| Formula | Symmetry | Method | Energy of formation [eV/atom] |
|---|---|---|---|
| Ti2Mo2C3 | C2/m, monoclinic | r2SCAN | -0.62 |
| ZnTi3N2 | P63/mmc, hexagonal | r2SCAN | -1.40 |